Simulation summary

At the DFT (PBEsol) level, LuAlTa2O8 (lutetium aluminum tantalum oxide) [P2] shows a formation energy from the elements of -3.17 eV atom⁻¹.
At the GFN1-xTB (tight binding) level, InB7N8 [Cmm2] (at p = 8 GPa) shows an atomic volume of 8.6 A^3/atom.
According to Stillinger-Weber (force field), Zn6SSe3Te2 [P3m1] (remark: without LO-TO splitting) has a top zone-centre optical mode of 418 cm^-1.
According to DFT (PBE), Sr2NbZrO6 (strontium niobium zirconium oxide) [P4/mmm] has a formation energy from the elements of -3.05 eV atom⁻¹.
At the DFT (PBEsol) level, a freestanding sheet of SnS2 (tin sulfide) (isotropic in-plane strain of +0.75%) shows a theoretical direct band gap of 1.752 eV.
According to DFT (PBEsol), Mo4AlSe8 (molybdenum aluminum selenide) [F-43m] has an atomic volume of 20.0 A^3/atom.
According to CHGNet 0.3.0+D3(BJ) (machine-learned potential), Sc2AlN3 (scandium aluminum nitride) [P-3m1] (uniaxially strained by +1.6% along [0001]) has a strain energy of 2.371 meV atom⁻¹ and a uniaxial stress (tension positive) of 4.521 GPa.
At the SevenNet-0+D3(BJ) (machine-learned potential) level, NbTaLiKS6 [R3] shows an atomic volume of 21.5 A^3/atom.